First-principles data

1. fct FePt: r2SCAN meta-GGA L* (CIELAB colour) 82, CIE a* -3, b* coordinate in CIELAB colour space 1, metric chroma C*ab 3
2. CaPd6Ga4 in P-6m2, no. 187: r2SCAN meta-GGA L* (CIELAB colour) 78, CIE a* 3, b* coordinate in CIELAB colour space 2, metric chroma C*ab 3
3. BaCu2Zn9 in I41/amd: r2SCAN meta-GGA L* (CIELAB colour) 87, CIE a* -1, b* coordinate in CIELAB colour space 2, metric chroma C*ab 2
4. K3NaOs2O9 in P63/mmc, no. 194: r2SCAN meta-GGA L* (CIELAB colour) 47, CIE a* -1, b* coordinate in CIELAB colour space -8, metric chroma C*ab 8
5. MgNiAs in R-3m: r2SCAN meta-GGA L* (CIELAB colour) 64, CIE a* 6, b* coordinate in CIELAB colour space -1, metric chroma C*ab 6
6. Sr2Pd4AuGe3 in P-4m2, no. 115: r2SCAN meta-GGA L* (CIELAB colour) 80, CIE a* 3, b* coordinate in CIELAB colour space 10, metric chroma C*ab 11
7. RuRhGaSi in F-43m, no. 216: r2SCAN meta-GGA L* (CIELAB colour) 73, CIE a* 2, b* coordinate in CIELAB colour space -4, metric chroma C*ab 4
8. LaNiGe2 in Cmcm, no. 63: r2SCAN meta-GGA L* (CIELAB colour) 74, CIE a* -1, b* coordinate in CIELAB colour space 4, metric chroma C*ab 4
9. Sc2In3Al in Cmmm, no. 65: r2SCAN meta-GGA L* (CIELAB colour) 81, CIE a* 0.00, b* coordinate in CIELAB colour space 1, metric chroma C*ab 1
10. Sr2MgAg4In3 in P-4m2, no. 115: r2SCAN meta-GGA L* (CIELAB colour) 88, CIE a* -2, b* coordinate in CIELAB colour space 12, metric chroma C*ab 13
11. RbCd2F6 in P-31m, no. 162: r2SCAN meta-GGA L* (CIELAB colour) 62, CIE a* -5, b* coordinate in CIELAB colour space 93, metric chroma C*ab 93
12. CaAu2Al2 in P4/nmm, no. 129: r2SCAN meta-GGA L* (CIELAB colour) 85, CIE a* 1, b* coordinate in CIELAB colour space 1, metric chroma C*ab 2
13. AuGeSi in Amm2, no. 38: r2SCAN meta-GGA L* (CIELAB colour) 71, CIE a* 2, b* coordinate in CIELAB colour space -7, metric chroma C*ab 8
14. Ni3In in Pm-3m, no. 221: r2SCAN meta-GGA L* (CIELAB colour) 85, CIE a* 0.00, b* coordinate in CIELAB colour space 12, metric chroma C*ab 12
15. CaPb2As2 in R-3m, no. 166: r2SCAN+rVV10 L* (CIELAB colour) 72, CIE a* 0.00, b* coordinate in CIELAB colour space -5, metric chroma C*ab 5
16. SrIrGe2Si in I4mm, no. 107: r2SCAN meta-GGA L* (CIELAB colour) 79, CIE a* 4, b* coordinate in CIELAB colour space 13, metric chroma C*ab 14
17. NbAs in P-6m2: r2SCAN meta-GGA L* (CIELAB colour) 76, CIE a* 1, b* coordinate in CIELAB colour space 5, metric chroma C*ab 5
18. ScMgAg4 in Cmmm, no. 65: r2SCAN meta-GGA L* (CIELAB colour) 76, CIE a* 1, b* coordinate in CIELAB colour space 4, metric chroma C*ab 4
19. HoGa6 in P4/nbm: r2SCAN meta-GGA L* (CIELAB colour) 84, CIE a* 2, b* coordinate in CIELAB colour space -2, metric chroma C*ab 3
20. LaZnGa6 in P4/mmm, no. 123: r2SCAN meta-GGA L* (CIELAB colour) 82, CIE a* 2, b* coordinate in CIELAB colour space -4, metric chroma C*ab 4
21. TbAuGe in P63mc, no. 186: r2SCAN meta-GGA L* (CIELAB colour) 84, CIE a* -4, b* coordinate in CIELAB colour space 5, metric chroma C*ab 7
22. ZrTiRu in Imma, no. 74: r2SCAN meta-GGA L* (CIELAB colour) 80, CIE a* 1, b* coordinate in CIELAB colour space -1, metric chroma C*ab 1
23. Cu3Te2 in P4mm, no. 99: r2SCAN meta-GGA L* (CIELAB colour) 65, CIE a* -12, b* coordinate in CIELAB colour space -9, metric chroma C*ab 15
24. HfFePdAl in F-43m: r2SCAN meta-GGA L* (CIELAB colour) 73, CIE a* -3, b* coordinate in CIELAB colour space 5, metric chroma C*ab 5
25. Ca2HfPt4Si3 in P-4m2, no. 115: r2SCAN meta-GGA L* (CIELAB colour) 71, CIE a* 5, b* coordinate in CIELAB colour space 0.00, metric chroma C*ab 5
26. Sc5MgCo4 in P4/mmm, no. 123: r2SCAN meta-GGA L* (CIELAB colour) 74, CIE a* 0.00, b* coordinate in CIELAB colour space -5, metric chroma C*ab 5
27. Sc6Ru5 in Immm, no. 71: r2SCAN meta-GGA L* (CIELAB colour) 72, CIE a* 0.00, b* coordinate in CIELAB colour space 0.00, metric chroma C*ab 0.00
28. TiZn6Al in Cmmm: r2SCAN meta-GGA L* (CIELAB colour) 83, CIE a* 1, b* coordinate in CIELAB colour space 1, metric chroma C*ab 1
29. HfZrAu2Ga2 in P-6m2, no. 187: r2SCAN meta-GGA L* (CIELAB colour) 79, CIE a* -4, b* coordinate in CIELAB colour space 5, metric chroma C*ab 6
30. TiPt2 in Cmcm, no. 63: r2SCAN meta-GGA L* (CIELAB colour) 78, CIE a* 0.00, b* coordinate in CIELAB colour space -4, metric chroma C*ab 4
31. AuSn2Bi in R3m: r2SCAN+rVV10 L* (CIELAB colour) 89, CIE a* 1, b* coordinate in CIELAB colour space 2, metric chroma C*ab 3
32. cubic Sc3In: r2SCAN meta-GGA L* (CIELAB colour) 78, CIE a* 4, b* coordinate in CIELAB colour space 16, metric chroma C*ab 17